Within DFT (PBE), TaVCN (space group Pmm2, orthorhombic) (+0.75% uniaxial strain along [100]) is found to have a density of states within about 0.2 eV of the Fermi level of 0.679 states/eV per atom, an energy relative to the unstrained cell of 1.260 meV/atom and a uniaxial stress, positive in tension of 5.415 GPa.
Within vdW-DF-cx, FeCoMnNi (space group Pmmm, orthorhombic) (remark: not the ground state) is found to have a density of states within about 0.2 eV of the Fermi level of 1.442 states/eV per atom, a mean Fermi velocity of 2.473 10⁵ m/s, a spin polarisation near the Fermi level of 37.74 % and a largest spin moment on one atom of 1.619 μB.
Within r2SCAN meta-GGA, Na2V2O3S3 (space group R3, rhombohedral) (on the lattice of Na2Ta2O3S3) is found to have a density of states within about 0.2 eV of the Fermi level of 0.484 states/eV per atom, a spin polarisation near the Fermi level of 56.62 % and a largest spin moment on one atom of 1.430 μB.
Ta2VMn (space group P2/m) (+2% biaxial strain in the (001) plane) was studied in DFT (PBE), where its density of states within about 0.2 eV of the Fermi level equals 1.000 states/eV per atom, its mean Fermi velocity equals 3.645 10⁵ m/s, its energy relative to the unstrained cell equals 10.30 meV/atom and its mean in-plane stress, positive in tension equals 5.555 GPa.
Cs2TiWCl6 (space group P-3m1) was studied in DFT (PBE), where its density of states within about 0.2 eV of the Fermi level equals 0.270 states/eV per atom.
Within DFT-LDA, TiVI6 (space group P-31m, trigonal) is found to have a density of states within about 0.2 eV of the Fermi level of 0.747 states/eV per atom, a spin polarisation near the Fermi level of 65.87 % and a largest spin moment on one atom of 1.977 μB.
Within LDA (VWN), fluorite-type PtSn2 is found to have a density of states within about 0.2 eV of the Fermi level of 0.351 states/eV per atom.
ZrTiN2 (space group R-3m) was studied in r²SCAN+rVV10, where its density of states within about 0.2 eV of the Fermi level equals 0.379 states/eV per atom and its mean Fermi velocity equals 6.960 10⁵ m/s.
Within RPBE, SiGa (space group F-43m, cubic) is found to have a density of states within about 0.2 eV of the Fermi level of 0.643 states/eV per atom and a mean Fermi velocity of 7.006 10⁵ m/s.
Ta4OsFe2Ir (space group R-3m, rhombohedral) (-2.4% uniaxial strain along [0001]) was studied in r2SCAN meta-GGA, where its density of states within about 0.2 eV of the Fermi level equals 0.619 states/eV per atom, its spin polarisation near the Fermi level equals 38.06 %, its largest spin moment on one atom equals 2.114 μB, its energy relative to the unstrained cell equals 7.555 meV/atom and its uniaxial stress, positive in tension equals -6.680 GPa.
Within PBE+SOC, a sheet of TaWS2Se2 (+1.6% uniaxial strain in its plane, at right angles to a shortest lattice vector) is found to have a density of states within about 0.2 eV of the Fermi level of 0.450 states/eV per atom.
B2 ScRu (space group Pm-3m, cubic) (+3% biaxial strain in the (111) plane, other dimensions held) was studied in DFT (PBE), where its density of states within about 0.2 eV of the Fermi level equals 1.022 states/eV per atom, its mean Fermi velocity equals 4.770 10⁵ m/s, its energy relative to the unstrained cell equals 27.13 meV/atom and its mean in-plane stress, positive in tension equals 8.131 GPa.
Mn2Co3Ni3 (space group P-4m2) was studied in DFT (PBE), where its density of states within about 0.2 eV of the Fermi level equals 1.392 states/eV per atom and its largest spin moment on one atom equals 2.901 μB.
Co2NiSi6 (space group I4/mmm, tetragonal) (-1% uniaxial strain along [110]) was studied in WC, where its density of states within about 0.2 eV of the Fermi level equals 0.255 states/eV per atom.
Within LAK, Au2Cl3 (space group R-3c, rhombohedral) is found to have a density of states within about 0.2 eV of the Fermi level of 0.861 states/eV per atom.
TaMoN2 (space group P-3m1) (on the lattice of VMoN2) was studied in r2SCAN meta-GGA, where its density of states within about 0.2 eV of the Fermi level equals 0.340 states/eV per atom and its mean Fermi velocity equals 6.894 10⁵ m/s.